DFT results

| Formula | Case | Theory | Electronic density of states near the Fermi level (within about 0.4 eV) [states/eV per atom] | Largest on-site spin moment [Bohr magnetons] |
|---|---|---|---|---|
| Cu3Au-type MnPt3 | Ni dopant on a Mn site (Ni(Mn)), 1 in 8 | DFT-PBEsol | 1.006 | 3.775 |